compound  symmetry  case  functional  result
Rb2SrCd2S4  C2/m  biaxial ε∥ = +2%, (001) plane  PET-OMAD-S (machine-learned potential)  ΔE vs. the undeformed cell 4.118 meV per atom; average in-plane stress (tensile positive) 1.154 GPa
RuNi3Si8  Pm-3m  biaxial ε∥ = +1.6%, (001) plane  GFN1-xTB (tight binding)  ΔE vs. the undeformed cell 0.718 meV per atom; average in-plane stress (tensile positive) 0.559 GPa
Sr2CdO3  Imm2  biaxial ε∥ = +1.6%, (001) plane  SevenNet-l3i5 (machine-learned potential)  ΔE vs. the undeformed cell 4.289 meV per atom; average in-plane stress (tensile positive) 2.562 GPa
Ga2NAs  P3m1  biaxial ε∥ = +1.5%, (11-20) plane  r²SCAN  ΔE vs. the undeformed cell 3.815 meV per atom; average in-plane stress (tensile positive) 2.624 GPa
Mg5SSe4  I4/mmm  biaxial ε∥ = -0.75%, (001) plane  r²SCAN  ΔE vs. the undeformed cell 1.034 meV per atom; average in-plane stress (tensile positive) -1.131 GPa
CaO2  Immm  biaxial ε∥ = -0.75%, (100) plane  SCAN  ΔE vs. the undeformed cell 1.141 meV per atom; average in-plane stress (tensile positive) -1.399 GPa
BaMg2O3  Immm  biaxial ε∥ = -0.8%, (100) plane  SG4  ΔE vs. the undeformed cell 1.036 meV per atom; average in-plane stress (tensile positive) -1.412 GPa
MgZnO2  C2/m  -2% uniaxial strain along [010]  LDA  ΔE vs. the undeformed cell 3.423 meV per atom; longitudinal stress in uniaxial tension (+) or compression (−) -6.033 GPa
InGa4P4Sb  R3m  applied [11-20]–[1-100] shear of +6.75%  PET-MAD-S 1.6 (machine-learned potential)  ΔE vs. the undeformed cell 13.72 meV per atom; shearing stress (τ) 2.854 GPa
CdTe  -  biaxial ε∥ = -2%, (111) plane  WC  ΔE vs. the undeformed cell 6.713 meV per atom; average in-plane stress (tensile positive) -1.526 GPa
SnSi3  P-6m2  under uniaxial strain of +1% in the [0001] direction, other dimensions fixed  mBEEF  ΔE vs. the undeformed cell 1.422 meV per atom; longitudinal stress in uniaxial tension (+) or compression (−) 1.911 GPa
RhAsSe  P213  biaxial ε∥ = +1.5%, (111) plane  r²SCAN  ΔE vs. the undeformed cell 6.439 meV per atom; average in-plane stress (tensile positive) 3.770 GPa